Computed values

Ti2Fe2Rh2InAl (P-4m2) by HSE → bulk modulus K 204 GPa
TaIrCu4 (F-43m) by PET-OMAD-S (machine-learned potential) → bulk modulus K 224 GPa
YCuPb (P6_3/mmc) by r²SCAN → bulk modulus K 75 GPa
Zr3TiC2Ga2 (P3m1) by GGA-PBEsol → bulk modulus K 138 GPa